Compound; Method; Remark; Reaction barrier measured from the adsorbed reactant [eV]; Transition-state energy referenced to the vapour-phase reactant [eV]
Mo(110): N₂* → 2 N*; rev-vdW-DF2; this method missed its lab check; 0.62; -0.99